1. Bi4 S3 Te3, freestanding sheet, +2% uniaxial strain in its plane, at right angles to a shortest lattice vector: DFT (LDA) electron effective mass m* 0.11 m_0
2. Mg1 O2 Zn1 (space group R-3m, rhombohedral), +2% biaxial strain in the (0001) plane: WC electron effective mass m* 0.24 m_0
3. PbSiS4 (space group I-4): GLLB-SC electron effective mass m* 0.70 m_0
4. cubic perovskite CaHfO3, at 9 GPa: DFT-PBEsol electron effective mass m* 0.47 m_0
5. Al3 As2 P1 (space group Imm2, orthorhombic), -2% uniaxial strain along [010]: DFT-PBEsol electron effective mass m* 0.31 m_0
6. Al3 B4 N7 (space group Cm, monoclinic), at 2 GPa: r²SCAN+rVV10 electron effective mass m* 0.56 m_0
7. Al3 In1 O6 (space group R-3, rhombohedral): DFT-PBE electron effective mass m* 0.36 m_0
8. Sr2HfTiO6 (space group Pmm2): mBJ electron effective mass m* 1.98 m_0
9. FeGa3 (space group P42/mnm), +1.2% biaxial strain in the (001) plane: LAK electron effective mass m* 1.03 m_0
10. C1 Li1 O2 (space group P2_1/c, monoclinic): LAK electron effective mass m* 2.51 m_0
11. Mo1 O8 Ta1 V1 (space group P1, triclinic), P1 order with 100% unlike pairs: DFT (r2SCAN) (remark: doubtful: the cell's symmetry or starting geometry may have kept it from a lower structure) electron effective mass m* 0.80 m_0
12. B2 Ga1 In1 N4 (space group P-42m, tetragonal): DFT-PBE electron effective mass m* 0.26 m_0
13. Al6 Ga1 N8 Sc1 (space group C2/m, monoclinic): DFT-PBEsol electron effective mass m* 0.64 m_0
14. Al1 Ga1 In2 O6 (space group R3, rhombohedral), +2% uniaxial strain along [0001]: revPBE electron effective mass m* 0.24 m_0
15. Br5 Cl1 Cs1 Pd1 Rb1 (space group Imm2, orthorhombic): rev-vdW-DF2 (remark: doubtful) electron effective mass m* 0.48 m_0
16. Ba2 O9 Sr1 Ti3 (space group Cmmm, orthorhombic), +0.8% uniaxial strain along [100]: DFT (r2SCAN) (remark: doubtful: the result may have an error that comes from the set-up or the analysis) electron effective mass m* 0.64 m_0
17. Ba2SnTiO6 (space group P4/mmm), at 2 GPa: DFT-PBEsol (remark: doubtful) electron effective mass m* 0.65 m_0
18. In3GaP4 (space group Pmm2): DFT (r2SCAN) electron effective mass m* 0.09 m_0
19. Cd3 S3 Se2 Zn2 (space group R3m, rhombohedral): DFT (LDA) electron effective mass m* 0.10 m_0
20. KLiNb2O6 (space group R3m), -1.6% biaxial strain in the (0001) plane: DFT-PBEsol electron effective mass m* 1.93 m_0
21. pyrochlore La2Ti2O7 (space group Fd-3m, cubic), +3% biaxial strain in the (001) plane, other dimensions held: DFT-PBE electron effective mass m* 0.96 m_0
22. Cd3 Se4 Zn1 (space group Pm, monoclinic), +0.8% uniaxial strain along [100]: DFT (LDA) electron effective mass m* 0.05 m_0
23. Cs2 Li1 O4 V1 (space group Cmc2_1, orthorhombic), -2% biaxial strain in the (001) plane: DFT-PBEsol electron effective mass m* 3.49 m_0
24. cubic LaAlO3 (space group Pm-3m): WC electron effective mass m* 0.53 m_0
25. Li3Bi (space group P63/mmc), -2.4% uniaxial strain along [0001], other dimensions held: DFT-PBE electron effective mass m* 0.27 m_0
26. Ba3HfTi2O9 (space group Pmm2): DFT (r2SCAN) electron effective mass m* 0.89 m_0
27. Mo1 S3 Se1 W1 (space group Cm, monoclinic), +3% biaxial strain in the (100) plane: r²SCAN+rVV10 electron effective mass m* 0.49 m_0
28. SiO2 (space group Cmcm), +1% biaxial strain in the (100) plane: DFT (r2SCAN) electron effective mass m* 0.62 m_0; vs measured: SiO2 (amorphous): electron mass 0.5 m_e (film, tunnelling effective mass, thermally grown thin oxide, Fowler-Nordheim tunnelling)
29. Ge2PBr, sheet, +1% biaxial strain in its plane: DFT (LDA) electron effective mass m* 0.18 m_0
30. Ba1 O6 Sr1 Ti2 (space group Fm-3m, cubic), +1.5% biaxial strain in the (001) plane, other dimensions held: GLLB-SC electron effective mass m* 0.79 m_0
31. Ga4 S1 Se3 (space group P3m1, trigonal), +1% biaxial strain in the (0001) plane: PBE+D3(BJ) electron effective mass m* 0.12 m_0
32. AlInN2 (space group Cm), +1.5% biaxial strain in the (001) plane, other dimensions held: DFT (LDA) electron effective mass m* 0.16 m_0